According to HSE06+D3, a nanosheet of monoclinic Bi2Sb4SeTe8 [Cm] (2-layer-thick film) has a mean NN distance of 2.970 Å, an out-of-plane distance between the outermost atoms of 17.77 Å and an average interlayer spacing of 10.32 Å.
According to r2SCAN meta-GGA, hexagonal GaAuZr4N2 (11-20) [P-6m2] (8.1-Å-thick slab) has a mean NN distance of 2.317 Å, a geometric slab thickness excluding atomic radii of 7.014 Å and a minimum nearest-neighbour distance of 2.086 Å.
According to r2SCAN meta-GGA, orthorhombic AuPd4Sc (1 0 0) [Cmmm] (8.0-Å-thick slab) has a mean NN distance of 2.740 Å, a geometric slab thickness excluding atomic radii of 6.225 Å and a minimum nearest-neighbour distance of 2.676 Å.
At the r2SCAN+D3(BJ) level, a nanosheet of rhombohedral AgP2BiSe6 [R-3] (1 layer thick) shows a mean NN distance of 2.325 Å, an out-of-plane distance between the outermost atoms of 3.583 Å and a unit-cell edge length a of 6.662 Å.
According to r2SCAN meta-GGA, tetragonal NiTiMg (1 0 0) [P4/nmm] (6.0-Å-thick slab) has a mean NN distance of 2.508 Å, a geometric slab thickness excluding atomic radii of 4.660 Å and a minimum nearest-neighbour distance of 2.372 Å.
At the r2SCAN meta-GGA level, tetragonal ZnBeGe2As4 (1 0 0) [I-42m] (5.5-Å-thick slab) shows a mean NN distance of 2.339 Å, a geometric slab thickness excluding atomic radii of 4.316 Å and a minimum nearest-neighbour distance of 2.245 Å.
According to r2SCAN meta-GGA, tetragonal Y4CSn2 (1 0 0) [I4/mmm] (11.8-Å-thick slab) has a mean NN distance of 2.656 Å, a geometric slab thickness excluding atomic radii of 9.886 Å and a minimum nearest-neighbour distance of 2.362 Å.
At the HSE06 hybrid DFT level, a (1 0 0) slab of orthorhombic dipotassium trisulfide (K2S3) [Cmc2_1] (7.2-Å-thick slab) shows a mean NN distance of 2.488 Å, a geometric slab thickness excluding atomic radii of 6.639 Å and a minimum nearest-neighbour distance of 2.052 Å.
At the r2SCAN meta-GGA level, the (010) surface of MgPb2SnSe4 [C2/m] (4.2 Å film) shows a mean NN distance of 2.696 Å, a geometric slab thickness excluding atomic radii of 2.626 Å and a minimum nearest-neighbour distance of 2.611 Å.
At the r2SCAN meta-GGA level, hexagonal tantalum diboride (10-11) (8.3-Å-thick slab) shows a mean NN distance of 1.949 Å, a geometric slab thickness excluding atomic radii of 6.861 Å and a minimum nearest-neighbour distance of 1.703 Å.
At the r2SCAN meta-GGA level, tetragonal Al5Cu3NiCo (1 1 0) [P4mm] (6.2-Å-thick slab) shows a mean NN distance of 2.489 Å, a geometric slab thickness excluding atomic radii of 4.279 Å and a minimum nearest-neighbour distance of 2.389 Å.
According to r2SCAN meta-GGA, trigonal Al2InP2Sb (11-20) [P3m1] (8.1-Å-thick slab) has a mean NN distance of 2.440 Å, a geometric slab thickness excluding atomic radii of 7.699 Å and a minimum nearest-neighbour distance of 2.318 Å.
According to HSE06+D3, a sheet of ZrS2Br2 [C2/m] (1 layer) has a mean NN distance of 2.419 Å, an out-of-plane distance between the outermost atoms of 3.945 Å, a unit-cell edge length a of 6.774 Å and a lattice constant b of 12.04 Å.
According to r2SCAN meta-GGA, hexagonal Sn3CuAu2 (11-20) [P6_322] (11.1-Å-thick slab) has a mean NN distance of 2.699 Å, a geometric slab thickness excluding atomic radii of 9.526 Å and a minimum nearest-neighbour distance of 2.655 Å.
According to DFT (PBEsol), a (110) thin film of La2Sr (roughly 8 Å in thickness, outermost Sr sites occupied by Eu) has a mean NN distance of 3.508 Å, an out-of-plane distance between the outermost atoms of 5.561 Å and a dNN between a substituted site and the rest of the film of 3.835 Å.
According to HSE06 hybrid DFT, a (0 1 0) slab of orthorhombic strontium orthogermanate (Sr2GeO4) [Fddd] (7.8-Å-thick slab) has a mean NN distance of 1.942 Å, a geometric slab thickness excluding atomic radii of 7.170 Å and a minimum nearest-neighbour distance of 1.747 Å.